Calculated properties

amorphous In-Ga-Zn oxide (In:Ga:Zn = 5:1:3), In atom (bonded to 6 O; 3.48 Å from the defect) at an O vacancy holding one H (charge +1; as H on metal; the missing O was bonded to 1 In, 1 Ga and 1 Zn; nearest metals Ga at 1.7 Å, Zn at 1.8 Å, In at 2.3 Å, Zn at 3.4 Å and In at 3.5 Å)
functional: LAK on r²SCAN geometries
remark: such values missed their lab check, which had only other elements; a learned potential made the glass
¹¹⁵In C_Q: 111 MHz

amorphous 2:1:3 indium-gallium-zinc oxide, O atom (bonded to 1 In, 1 Ga and 2 Zn; 2.91 Å from the defect) at an O vacancy (charge 0; the missing O was bonded to 3 In and 1 Zn; nearest metals In at 1.9 Å, Zn at 2.3 Å, In at 2.4 Å, In at 2.5 Å and Zn at 2.8 Å)
functional: r²SCAN
remark: not checked against measurements; a learned potential made the glass; it may ionize in a larger cell; with the core hole its sign may differ
initial-state O 1s core-level shift (CLS) from the mean O binding energy in the defect-free film: 0.90 eV
initial-state O 1s core-level binding energy shift relative to the same atom in the defect-free structure: 0.18 eV